Relaxed structures from a DFT study of P on Si's site next to Ti on Hf's site in HfSiO4 (I41/amd)

They can include metastable forms, forms that only their symmetry keeps from distorting, and reference structures, such as a clean host or a free molecule. Many lattices were held, and may come from another functional. Learned potentials proposed many of the starting structures, and made any amorphous part.

A supercell with the defect (15 Hf, 64 O, 1 P, 15 Si and 1 Ti atoms, charge -2, net moment 1 μB), relaxed in r2SCAN:
96
Lattice="-6.5812 -6.5812 -5.9708 -6.5812 6.5812 5.9708 -6.5812 6.5812 -5.9708" pbc="T T T"
O -13.094 0.402 -10.759
Si -13.137 1.634 -9.709
O -14.347 1.605 -8.642
O -11.933 1.667 -8.613
Hf -9.872 1.745 -8.172
O -9.876 -2.902 -7.848
O -9.87 -0.442 -7.777
O -9.866 3.854 -7.767
O -16.446 3.751 -7.69
O -13.186 3.714 -7.137
Si -9.873 -1.71 -6.735
Hf -13.176 1.639 -6.725
Si -16.449 4.99 -6.676
Si -9.864 5.215 -6.686
O -11.091 1.667 -6.293
O -8.661 1.667 -6.299
O -11.095 -1.679 -5.661
O -8.651 -1.689 -5.66
O -11.112 4.836 -5.629
O -8.625 4.82 -5.622
O -17.671 4.998 -5.613
O -15.226 5.012 -5.614
Hf -6.594 -1.66 -5.222
Si -9.875 1.631 -5.217
Hf -13.149 4.913 -5.216
Hf -6.588 4.916 -5.216
O -6.533 -3.729 -4.806
O -13.192 0.43 -4.807
O -6.582 0.425 -4.814
O -13.199 2.846 -4.797
O -6.572 2.846 -4.808
O -13.166 6.995 -4.808
O -9.874 0.419 -4.156
O -9.904 6.985 -4.155
O -9.878 2.83 -4.12
O -16.455 7.04 -4.118
Hf -9.872 -1.755 -3.72
Si -13.208 1.635 -3.709
Si -6.586 1.634 -3.729
Hf -9.872 4.872 -3.713
Hf -16.451 4.961 -3.708
Si -13.169 8.217 -3.742
O -5.38 -1.665 -3.344
O -7.789 -1.633 -3.312
O -14.372 4.93 -3.308
O -11.95 4.907 -3.301
O -7.792 4.918 -3.299
O -5.368 4.913 -3.305
O -11.967 1.631 -2.654
O -7.802 1.634 -2.652
O -14.389 8.242 -2.662
O -11.978 8.186 -2.657
O -14.4 1.646 -2.61
O -5.388 1.652 -2.64
Ti -3.351 1.681 -2.532
Hf -9.872 8.325 -2.379
Si -6.572 -1.655 -2.245
Hf -9.882 1.62 -2.242
Si -13.167 4.922 -2.229
Si -6.575 4.923 -2.229
O -3.304 -0.372 -2.074
O -9.871 6.151 -1.869
O -9.872 -0.404 -1.8
O -9.872 3.714 -1.818
O -6.544 -0.443 -1.164
O -13.165 3.71 -1.153
O -6.579 3.708 -1.155
O -13.177 6.142 -1.162
O -6.563 6.142 -1.16
O -13.135 10.292 -1.172
Si -9.871 4.963 -0.769
Hf -13.153 8.22 -0.76
Hf -13.194 1.634 -0.738
Hf -6.54 1.634 -0.744
O -11.108 8.264 -0.386
O -8.642 8.259 -0.395
O -11.082 1.646 -0.329
O -8.643 1.646 -0.318
O -4.467 1.569 -0.269
O -2.004 1.563 -0.102
P -3.258 0.719 0.258
O -11.095 4.945 0.299
O -8.646 4.941 0.299
Si -9.872 8.272 0.647
Si -9.867 1.655 0.755
Hf -6.567 4.93 0.75
O -6.581 2.849 1.155
O -9.873 7.04 1.681
O -9.861 9.493 1.717
O -9.872 2.876 1.832
O -3.309 2.915 1.976
Hf -9.872 4.968 2.218
O -7.782 4.911 2.628
O -5.373 4.961 2.659
Si -6.589 4.928 3.727
O -6.619 6.133 4.816

A supercell with the defect (15 Hf, 64 O, 1 P, 15 Si and 1 Ti atoms, charge -2, net moment 1 μB), relaxed in HSE06:
96
Lattice="-6.5812 -6.5812 -5.9708 -6.5812 6.5812 5.9708 -6.5812 6.5812 -5.9708" pbc="T T T"
O -13.099 0.406 -10.762
Si -13.139 1.635 -9.71
O -14.344 1.607 -8.639
O -11.936 1.666 -8.612
Hf -9.872 1.744 -8.173
O -9.875 -2.896 -7.85
O -9.871 -0.445 -7.781
O -9.866 3.854 -7.769
O -16.449 3.753 -7.689
O -13.185 3.717 -7.135
Si -9.873 -1.707 -6.735
Hf -13.176 1.64 -6.725
Si -16.45 4.989 -6.673
Si -9.865 5.211 -6.686
O -11.087 1.667 -6.297
O -8.664 1.666 -6.303
O -11.092 -1.678 -5.659
O -8.654 -1.684 -5.658
O -11.111 4.839 -5.626
O -8.626 4.827 -5.62
O -17.669 4.995 -5.609
O -15.229 5.006 -5.61
Hf -6.595 -1.658 -5.222
Si -9.874 1.634 -5.217
Hf -13.148 4.914 -5.216
Hf -6.589 4.918 -5.215
O -6.541 -3.731 -4.809
O -13.184 0.432 -4.81
O -6.584 0.429 -4.817
O -13.193 2.844 -4.801
O -6.572 2.845 -4.81
O -13.169 6.999 -4.809
O -9.873 0.427 -4.151
O -9.9 6.987 -4.158
O -9.875 2.831 -4.119
O -16.453 7.041 -4.117
Hf -9.872 -1.757 -3.719
Si -13.201 1.635 -3.711
Si -6.585 1.635 -3.729
Hf -9.872 4.873 -3.71
Hf -16.451 4.96 -3.707
Si -13.17 8.219 -3.742
O -5.384 -1.662 -3.346
O -7.787 -1.632 -3.314
O -14.369 4.931 -3.31
O -11.954 4.908 -3.302
O -7.789 4.917 -3.3
O -5.371 4.916 -3.307
O -11.967 1.633 -2.652
O -14.385 8.243 -2.659
O -11.98 8.191 -2.657
O -14.393 1.647 -2.615
O -7.797 1.634 -2.649
O -5.388 1.651 -2.64
Ti -3.346 1.681 -2.539
Hf -9.872 8.329 -2.382
Si -6.574 -1.654 -2.244
Hf -9.88 1.618 -2.242
Si -13.167 4.923 -2.228
Si -6.574 4.923 -2.228
O -3.301 -0.378 -2.072
O -9.871 6.144 -1.872
O -9.873 -0.406 -1.798
O -9.872 3.715 -1.821
O -6.548 -0.445 -1.161
O -13.167 3.713 -1.151
O -6.577 3.71 -1.154
O -13.176 6.14 -1.16
O -6.564 6.139 -1.157
O -13.138 10.296 -1.169
Si -9.871 4.96 -0.768
Hf -13.152 8.221 -0.76
Hf -13.197 1.633 -0.74
Hf -6.539 1.633 -0.745
O -11.106 8.26 -0.387
O -8.642 8.257 -0.394
O -11.081 1.646 -0.329
O -8.647 1.645 -0.32
O -4.47 1.562 -0.266
O -2.009 1.55 -0.117
P -3.262 0.712 0.255
O -11.092 4.944 0.302
O -8.649 4.94 0.301
Si -9.871 8.269 0.646
Hf -6.567 4.93 0.75
Si -9.868 1.654 0.755
O -6.583 2.847 1.151
O -9.873 7.042 1.685
O -9.863 9.487 1.719
O -9.872 2.872 1.836
O -3.303 2.92 1.988
Hf -9.872 4.967 2.222
O -7.779 4.914 2.625
O -5.376 4.957 2.657
Si -6.588 4.928 3.727
O -6.615 6.132 4.816

A supercell with the defect (15 Hf, 64 O, 1 P, 15 Si and 1 Ti atoms, charge -2, net moment 1 μB), relaxed in PBEsol:
96
Lattice="-6.5812 -6.5812 -5.9708 -6.5812 6.5812 5.9708 -6.5812 6.5812 -5.9708" pbc="T T T"
O -13.073 0.398 -10.762
Si -13.133 1.635 -9.707
O -14.351 1.603 -8.636
O -11.932 1.668 -8.595
Hf -9.873 1.741 -8.171
O -9.876 -2.906 -7.856
O -9.871 -0.438 -7.784
O -9.863 3.85 -7.776
O -16.444 3.744 -7.702
O -13.186 3.712 -7.125
Si -9.874 -1.711 -6.735
Hf -13.178 1.64 -6.72
Si -16.448 4.987 -6.677
Si -9.861 5.209 -6.691
O -11.096 1.667 -6.298
O -8.661 1.666 -6.308
O -11.098 -1.677 -5.651
O -8.65 -1.691 -5.649
O -11.111 4.839 -5.623
O -8.625 4.816 -5.612
O -17.672 4.989 -5.604
O -15.222 5.012 -5.606
Hf -6.595 -1.66 -5.222
Si -9.878 1.628 -5.214
Hf -13.148 4.913 -5.216
Hf -6.587 4.919 -5.214
O -6.514 -3.722 -4.809
O -13.201 0.429 -4.812
O -6.591 0.422 -4.825
O -13.21 2.848 -4.802
O -6.577 2.849 -4.818
O -13.151 6.998 -4.821
O -9.925 6.985 -4.152
O -9.875 0.414 -4.143
O -9.879 2.832 -4.11
O -16.456 7.036 -4.106
Hf -9.874 -1.763 -3.721
Si -13.228 1.635 -3.7
Si -6.596 1.634 -3.731
Hf -9.873 4.877 -3.717
Hf -16.451 4.957 -3.707
Si -13.167 8.219 -3.741
O -5.377 -1.661 -3.353
O -7.793 -1.636 -3.321
O -14.373 4.937 -3.318
O -11.949 4.905 -3.312
O -7.795 4.923 -3.308
O -5.365 4.909 -3.314
O -14.392 8.242 -2.655
O -14.423 1.643 -2.588
O -11.976 1.632 -2.644
O -7.808 1.633 -2.639
O -5.391 1.65 -2.637
O -11.977 8.186 -2.642
Ti -3.381 1.675 -2.522
Hf -9.874 8.322 -2.377
Si -6.573 -1.654 -2.244
Hf -9.888 1.619 -2.242
Si -13.167 4.923 -2.229
Si -6.575 4.924 -2.228
O -3.315 -0.369 -2.079
O -9.872 6.156 -1.881
O -9.875 -0.406 -1.811
O -9.873 3.711 -1.827
O -6.543 -0.44 -1.154
O -13.177 6.145 -1.152
O -13.137 10.291 -1.162
O -13.166 3.708 -1.144
O -6.58 3.705 -1.147
O -6.562 6.145 -1.149
Si -9.871 4.964 -0.771
Hf -13.156 8.221 -0.759
Hf -13.191 1.635 -0.732
Hf -6.539 1.634 -0.743
O -11.112 8.265 -0.388
O -8.643 8.257 -0.403
O -11.081 1.643 -0.34
O -8.638 1.642 -0.326
O -4.442 1.584 -0.322
O -1.969 1.579 -0.052
P -3.239 0.723 0.25
O -11.097 4.949 0.307
O -8.644 4.941 0.306
Si -9.872 8.272 0.653
Si -9.865 1.652 0.755
Hf -6.568 4.933 0.751
O -6.573 2.852 1.144
O -9.872 7.036 1.696
O -9.853 9.493 1.735
O -9.874 2.877 1.842
O -3.322 2.904 1.971
Hf -9.874 4.967 2.213
O -7.788 4.912 2.619
O -5.374 4.964 2.651
Si -6.592 4.93 3.729
O -6.624 6.137 4.828

A supercell with the defect (15 Hf, 64 O, 1 P, 15 Si and 1 Ti atoms, charge -2, net moment 1 μB), relaxed in RPBE:
96
Lattice="-6.5812 -6.5812 -5.9708 -6.5812 6.5812 5.9708 -6.5812 6.5812 -5.9708" pbc="T T T"
O -13.076 0.395 -10.756
Si -13.133 1.634 -9.708
O -14.355 1.598 -8.647
O -11.929 1.667 -8.606
Hf -9.873 1.746 -8.17
O -9.872 -2.913 -7.844
O -9.871 -0.434 -7.773
O -9.864 3.848 -7.767
O -16.443 3.74 -7.695
O -13.19 3.708 -7.137
Si -9.873 -1.711 -6.736
Hf -13.178 1.638 -6.721
Si -16.448 4.988 -6.679
Si -9.862 5.212 -6.691
O -11.1 1.668 -6.288
O -8.657 1.667 -6.297
O -11.101 -1.681 -5.663
O -8.647 -1.694 -5.659
O -11.114 4.831 -5.635
O -8.622 4.811 -5.625
O -17.676 4.993 -5.616
O -15.219 5.017 -5.618
Hf -6.595 -1.66 -5.222
Si -9.877 1.625 -5.214
Hf -13.148 4.913 -5.217
Hf -6.587 4.917 -5.216
O -6.518 -3.72 -4.8
O -13.202 0.425 -4.803
O -6.585 0.419 -4.814
O -13.21 2.852 -4.792
O -6.574 2.852 -4.806
O -13.155 6.992 -4.81
O -9.875 0.405 -4.157
O -9.922 6.98 -4.151
O -9.879 2.832 -4.119
O -16.458 7.034 -4.116
Hf -9.874 -1.766 -3.724
Si -13.224 1.634 -3.702
Si -6.59 1.633 -3.728
Hf -9.872 4.875 -3.715
Hf -16.45 4.96 -3.707
Si -13.168 8.217 -3.74
O -5.373 -1.664 -3.343
O -7.796 -1.632 -3.311
O -14.377 4.936 -3.308
O -11.945 4.907 -3.302
O -7.798 4.926 -3.3
O -5.361 4.906 -3.303
O -11.969 1.63 -2.656
O -14.396 8.242 -2.665
O -11.975 8.18 -2.651
O -14.42 1.643 -2.597
O -7.809 1.631 -2.65
O -5.384 1.65 -2.641
Ti -3.367 1.682 -2.521
Hf -9.875 8.323 -2.381
Si -6.572 -1.655 -2.245
Hf -9.886 1.618 -2.243
Si -13.167 4.923 -2.229
Si -6.575 4.923 -2.229
O -3.309 -0.364 -2.071
O -9.871 6.162 -1.868
O -9.875 -0.404 -1.805
O -9.872 3.708 -1.817
O -6.54 -0.437 -1.164
O -13.164 3.704 -1.155
O -6.584 3.701 -1.157
O -13.18 6.147 -1.161
O -6.559 6.148 -1.159
O -13.131 10.287 -1.173
Si -9.871 4.965 -0.771
Hf -13.155 8.22 -0.758
Hf -13.193 1.635 -0.735
Hf -6.536 1.634 -0.743
O -11.115 8.265 -0.379
O -8.639 8.256 -0.396
O -11.086 1.644 -0.332
O -8.635 1.642 -0.316
O -4.452 1.596 -0.293
O -1.983 1.593 -0.059
P -3.246 0.723 0.252
O -11.1 4.949 0.297
O -8.64 4.94 0.297
Si -9.87 8.273 0.652
Si -9.866 1.653 0.754
Hf -6.567 4.932 0.751
O -6.573 2.855 1.156
O -9.869 7.034 1.686
O -9.85 9.499 1.722
O -9.875 2.881 1.83
O -3.324 2.901 1.954
Hf -9.873 4.968 2.214
O -7.79 4.907 2.629
O -5.369 4.97 2.66
Si -6.591 4.93 3.728
O -6.629 6.14 4.818
